First-principles data

Within rev-vdW-DF2, N₂O on CO-precovered Mo(110) (10.7 CO/nm²) (slab area 1.12 × 10⁻¹⁴ cm² per cell) (remark: an adsorbed state may be short-lived) is found to have a closest N(ads)–Mo(surf) contact of 2.02 angstrom, a closest O(ads)–Mo(surf) contact of 2.05 angstrom, an intramolecular N–N bond length of the adsorbed species of 1.31 angstrom and an intramolecular N–O bond length of the adsorbed species of 1.51 angstrom.
atomic N adsorbed on a free monolayer of MoSe2 (coverage 0.66 per nm²) was studied in r2SCAN+rVV10 (remark: at best metastable, as a reacted form is lower in r2SCAN+rVV10), where its shortest bond length between an N atom of the adsorbate and an Mo atom of the surface equals 2.01 angstrom.